DFT results

With DFT-r2SCAN, we obtain for Cd$_{4}$O$_{3}$S in I$\bar{4}$2m, no. 121 (pressure: 12 GPa) a theoretical E$_{g}$^dir of 0.687 eV.
With DFT-PBEsol, we obtain for CsNaPH in P3m1, no. 156 (pressure: 3 GPa) a theoretical E$_{g}$^dir of 1.874 eV.
With BEEF-vdW, we obtain for GaAl$_{2}$BSb$_{4}$ in Pmm2, no. 25 (remark: doubtful: the gap is so narrow that the bands may be crossed or inverted) a theoretical E$_{g}$^dir of 0.087 eV.
With TASK, we obtain for AlB3N4 in P-4m2 (at 3 GPa) a theoretical E$_{g}$^dir of 4.582 eV.
With DFT-HSE06, we obtain for Mg2CdHgTe4 in P3m1 (+2% biaxial strain in the (0001) plane, other dimensions held) a theoretical E$_{g}$^dir of 1.209 eV, a strain energy per atom of 7.452 meV per atom and a mean in-plane stress σ$_{∥}$ (positive = tensile) of 1.655 GPa.
With DFT-HSE06, we obtain for SrInAlTe4 in P4/nbm a theoretical E$_{g}$^dir of 1.776 eV.
Calculations on Cs$_{2}$K$_{2}$BeSb$_{2}$ in R$\bar{3}$m, no. 166 (using the Cs$_{2}$K$_{2}$BeAs$_{2}$ cell parameters) with RS-DDH yield a theoretical E$_{g}$^dir of 2.329 eV.
With DFT-HSE06, we obtain for RbCsMgCl$_{4}$ in I4mm, no. 107 a theoretical E$_{g}$^dir of 6.401 eV.
Calculations on BaAuSi2P3 in P21/m with DFT-HSE06 yield a theoretical E$_{g}$^dir of 2.010 eV.
Calculations on stannite CuZn$_{2}$InS$_{4}$ (uniaxial strain ∥ [110]: +1.6%) with DFT-HSE06 yield a theoretical E$_{g}$^dir of 2.027 eV, a strain energy per atom of 1.357 meV per atom and a σ (uniaxial, tension positive) of 1.305 GPa.
Calculations on Al$_{2}$BP$_{2}$As in I$\bar{4}$m2, no. 119 (+2% [100] uniaxial strain, lateral dimensions fixed) with DFT-HSE06 yield a theoretical E$_{g}$^dir of 1.506 eV.
Calculations on Te4Sb3AsCl4 in Cm with DSH yield a theoretical E$_{g}$^dir of 1.247 eV.